DFT results

1. Nb₄WGe₃ in C2/c: SOGGA (remark: doubtful: the average over energy may be far from the value at the Fermi level itself, and can even change the other way) density of states within about 0.4 eV of the Fermi level 0.555 states/eV per atom
2. Zr₃InN in Cmcm, neutral In vacancy defect (Vac_In), 30-atom simulation cell: DFT-PBEsol density of states within about 0.4 eV of the Fermi level 0.646 states/eV per atom
3. BaMg₂ in P6₃/mmc, neutral Mg vacancy defect (Vac_Mg) (6-fold site), 36-atom simulation cell: DFT-r2SCAN density of states within about 0.4 eV of the Fermi level 0.790 states/eV per atom
4. Ni₃Au₂CuSn₆ in P3̄1m, neutral Ni on the Au site (Ni_Au), 36-atom simulation cell: r²SCAN+rVV10 density of states within about 0.4 eV of the Fermi level 0.411 states/eV per atom
5. Zr₄GaSb in P4/mcc, neutral H interstitial defect (Hᵢ), 24-atom simulation cell: DFT-HSE06 density of states within about 0.4 eV of the Fermi level 0.426 states/eV per atom
6. Ni₂Sn₂Sb in P1̄: DFT (LDA) density of states within about 0.4 eV of the Fermi level 0.452 states/eV per atom
7. TaRuNi₄ in F4̄3m, neutral Ru on the Ta site (Ru_Ta), 24-atom simulation cell: DFT-r2SCAN density of states within about 0.4 eV of the Fermi level 1.038 states/eV per atom, spin polarisation near the Fermi level -27.04 %, net spin moment of the cell 9.776 μB, largest spin moment on one atom 0.718 μB
8. Pd5HgSe in P4/mmm, neutral Hg vacancy, 28-atom cell: DFT-PBEsol density of states within about 0.4 eV of the Fermi level 0.466 states/eV per atom
9. Ta₅V₅Ge₆ in Amm2: OFR2 density of states within about 0.4 eV of the Fermi level 0.638 states/eV per atom
10. MgLaCuGa in F4̄3m: DFT-r2SCAN density of states within about 0.4 eV of the Fermi level 0.405 states/eV per atom
11. AuIn₂ in Fm3̄m, vanadium replacing Au, 1 of 8 replaced: DFT-r2SCAN density of states within about 0.4 eV of the Fermi level 0.389 states/eV per atom, spin polarisation near the Fermi level 7.39 %, net spin moment of the cell 3.283 μB, largest spin moment on one atom 2.795 μB
12. Ba₂Pd₆BAs in C2/m, neutral Pd vacancy defect (Vac_Pd), 30-atom simulation cell: DFT-PBEsol density of states within about 0.4 eV of the Fermi level 0.491 states/eV per atom
13. Au₃Ag₇Sn in P3m1, neutral Ag on the Au site (Ag_Au), 33-atom simulation cell: DFT-r2SCAN density of states within about 0.4 eV of the Fermi level 0.277 states/eV per atom
14. Y₅ScAsS₅ in P1: vdW-DF2 density of states within about 0.4 eV of the Fermi level 0.457 states/eV per atom
15. Pd₄Cu₃In₂ in C2/m: DFT-HSE06 density of states within about 0.4 eV of the Fermi level 0.264 states/eV per atom, shear modulus (Hill average) 32.35 GPa, Young's modulus (Hill average) 89.94 GPa, highest zone-centre vibration of the computed cell 194.7 cm⁻¹, Poisson's ratio (Hill average) 0.390, longitudinal speed of sound in a polycrystal 4.171 km/s
16. Sr2MgPd4Sb3 in P-4m2: HISS density of states within about 0.4 eV of the Fermi level 0.309 states/eV per atom
17. HfPdZn₄ in P6/mmm, Cd replacing Zn (Cd_Zn), 1 of 24 replaced: optPBE-vdW density of states within about 0.4 eV of the Fermi level 0.357 states/eV per atom
18. Mo3WSb6 in Cm: SOGGA density of states within about 0.4 eV of the Fermi level 0.485 states/eV per atom, energy of mixing from Mo2Sb3 and W2Sb3 in the C2/m structure 0.389 meV/atom
19. MoAl₁₂ in Im3̄: vdW-DF2 (remark: doubtful) density of states within about 0.4 eV of the Fermi level 0.325 states/eV per atom
20. Sc₃ZnGa₂ in P4/mmm, neutral Ga vacancy defect (Vac_Ga), 24-atom simulation cell: DFT-r2SCAN density of states within about 0.4 eV of the Fermi level 0.616 states/eV per atom
21. Ti₃Ga in Pm3̄n: HISS density of states within about 0.4 eV of the Fermi level 0.930 states/eV per atom
22. Ge₁₀Si₅C in P1: HSEsol density of states within about 0.4 eV of the Fermi level 0.031 states/eV per atom
23. Ca₂LaCu in P4mm, neutral Ca vacancy defect (Vac_Ca) (13-fold site), 32-atom simulation cell: DFT-HSE06 density of states within about 0.4 eV of the Fermi level 0.863 states/eV per atom
24. ScIr2In in P4/mmm, Pd substituting for Ir, 1 in 16: DFT-HSE06 density of states within about 0.4 eV of the Fermi level 0.202 states/eV per atom
25. tetragonal Pt₃Al in P4/mbm, Na replacing Al (Na_Al), 1 of 8 replaced: DFT-HSE06 density of states within about 0.4 eV of the Fermi level 0.500 states/eV per atom
26. YAg₇Al₅ in C2, neutral Ag vacancy defect (Vac_Ag) (next to 5 Ag, 5 Al and 2 Y), 26-atom simulation cell: DFT-r2SCAN density of states within about 0.4 eV of the Fermi level 0.310 states/eV per atom
27. Nb₂Te in C2/m, S replacing Te (S_Te) (site 2 of 2), 1 of 12 replaced: DFT-HSE06 density of states within about 0.4 eV of the Fermi level 0.454 states/eV per atom
28. La₅AgPb₃ in P6₃/mcm, Sr replacing La (Sr_La) (14-fold site), 1 of 20 replaced: r²SCAN+SOC density of states within about 0.4 eV of the Fermi level 0.892 states/eV per atom
29. USn3 in P4/mmm: DFT-PBEsol density of states within about 0.4 eV of the Fermi level 1.623 states/eV per atom, largest spin moment on one atom 1.839 μB
30. Y₂BiO₂ in I4/mmm, Ge replacing Bi (Ge_Bi), 1 of 5 replaced: DFT-PBEsol density of states within about 0.4 eV of the Fermi level 0.159 states/eV per atom
31. LaY₅As₆ in C2/m: DFT-PBEsol density of states within about 0.4 eV of the Fermi level 0.139 states/eV per atom
32. Ca2Pt2Ga in P-1, Li substituting for Ga, 1 in 6: AM05 density of states within about 0.4 eV of the Fermi level 0.373 states/eV per atom